Task: estimate the r2SCAN result for CdBe₃Se₄ (space group No. 160).
Answer: r2SCAN phonon thermal conductivity in the a direction at 300 K from Boltzmann transport theory 13.58 W/(m K), BTE-calculated b-direction phonon thermal conductivity κ_ph at 300 K in r2SCAN 13.58 W/(m K), lattice thermal conductivity κ_L in the c direction at 300 K from the phonon BTE with the r2SCAN functional 5.91 W/(m K), mean free path above which phonons carry half of the heat at 300 K (Boltzmann transport, r²SCAN) 35.3 nm, r2SCAN-BTE orientationally averaged lattice thermal conductivity at 300 K in the isotopically pure limit 12.11 W/(m K) and four-phonon scattering fraction for heat-carrying modes at 300 K from the Boltzmann transport equation with r2SCAN 12.3 %

Task: estimate the r²SCANh result for Cu2CdO4 (space group I41/a).
Answer: calculated band gap E_g 1.4 eV